First-principles data

Q: What does CCSD(T)//ωB97X-D3(BJ) give for the gas-phase ion-pair formation e⁻ + nOctSH → CH3CH2CH2CH2CH2CH2CH2⁺ (rearranged) + CH2SH⁻ + e⁻ (parent molecule: 1-octanethiol) (remark: not checked against measurements)?
A: The thermodynamic threshold (T = 0 K) is 9.86 eV.

Q: What does ωB97M-V//ωB97X-D3(BJ) give for the gas-phase dissociative ionization e⁻ + i-C3F7 → CF3CF⁺ + CF3 + 2 e⁻ (parent molecule: heptafluoroisopropyl radical) (remark: not checked against measurements)?
A: The thermodynamic threshold (T = 0 K) is 14.10 eV.

Task: estimate the ωB97M-V//ωB97X-D3(BJ) result for the gas-phase dissociative electron attachment e⁻ + ZrFCl → ZrCl + F⁻ (remark: not checked against measurements; a ground state's spin is unsure).
Answer: thermodynamic threshold (T = 0 K) 3.50 eV

Q: What does B2GP-PLYP-D3(BJ)//ωB97X-D3(BJ) give for the ionizing collision of an electron with a free LaBr2(NH2) molecule producing LaBr(NH2) + Br⁺ + 2e (remark: not checked against measurements)?
A: The thermodynamic threshold (T = 0 K) is 16.42 eV.

Q: What does PBE0-D3(BJ)//ωB97X-D3(BJ) give for the electron-impact fragmentation of W(C6H6)2 gas into the anion W(C6H6)⁻ and the cation C6H6⁺ (remark: not checked against measurements; a ground state's spin is unsure)?
A: The thermodynamic threshold (T = 0 K) is 12.30 eV.

Q: What does B2GP-PLYP-D3(BJ)//ωB97X-D3(BJ) give for dissociative electron attachment to gas-phase PF5 yielding F⁻ and PF4 (remark: not checked against measurements)?
A: The thermodynamic threshold (T = 0 K) is 2.15 eV.

Q: What does ωB97M-V//ωB97X-D3(BJ) give for the gas-phase dissociative ionization e⁻ + SnH2(PH3) → SnH(PH3) + H⁺ + 2 e⁻ (remark: not checked against measurements)?
A: The thermodynamic threshold (T = 0 K) is 16.14 eV.

Task: estimate the ωB97M-V//ωB97X-D3(BJ) result for the gas-phase dissociative electron attachment e⁻ + Sn(allyl) → Sn⁻ + allyl (remark: not checked against measurements).
Answer: thermodynamic threshold (T = 0 K) 0.89 eV

Q: What does B2GP-PLYP-D3(BJ)//ωB97X-D3(BJ) give for the gas-phase dissociative electron attachment e⁻ + CrO → Cr + O⁻ (remark: not checked against measurements; spin-contaminated)?
A: The thermodynamic threshold (T = 0 K) is 2.58 eV.

Q: What does ωB97M-V//ωB97X-D3(BJ) give for the polar dissociation of an isolated SiClBr2 molecule to SiBr2⁺ and Cl⁻ by electron impact (remark: not checked against measurements)?
A: The thermodynamic threshold (T = 0 K) is 8.44 eV.

Task: estimate the r²SCAN-D4//ωB97X-D3(BJ) result for the gas-phase dissociative ionization e⁻ + MoO2(NMe2) → MoO(NMe2) + O⁺ + 2 e⁻ (remark: not checked against measurements).
Answer: thermodynamic threshold (T = 0 K) 20.51 eV

Task: estimate the B2GP-PLYP-D3(BJ)//ωB97X-D3(BJ) result for the gas-phase dissociative ionization e⁻ + InCl2(NH3) → InCl2⁺ + NH3 + 2 e⁻ (remark: not checked against measurements).
Answer: thermodynamic threshold (T = 0 K) 9.00 eV

Q: What does CCSD(T)//ωB97X-D3(BJ) give for the MnO2⁺ + Cl + 2e⁻ channel in electron ionization of gaseous MnO2Cl (remark: not checked against measurements; some of this molecule's thresholds have a large triples correction; a ground state's spin is unsure; spin-contaminated)?
A: The thermodynamic threshold (T = 0 K) is 13.45 eV.

Task: estimate the r²SCAN-D4//ωB97X-D3(BJ) result for the gas-phase dissociative ionization e⁻ + InMe2(Me-amd) → InMe(Me-amd)⁺ + CH3 + 2 e⁻ (Me-amd: N,N'-dimethylacetamidinato) (remark: not checked against measurements).
Answer: thermodynamic threshold (T = 0 K) 8.00 eV

Task: estimate the r²SCAN-D4//ωB97X-D3(BJ) result for the gas-phase electron-impact dissociative ionization CoCl2(OH2) + e⁻ → H2O⁺ + CoCl2 + 2e⁻ (remark: not checked against measurements).
Answer: thermodynamic threshold (T = 0 K) 13.03 eV

Q: What does ωB97M-V//ωB97X-D3(BJ) give for the ionizing collision of an electron with a free ReOF3 molecule producing ReOF2 + F⁺ + 2e (remark: not checked against measurements)?
A: The thermodynamic threshold (T = 0 K) is 21.46 eV.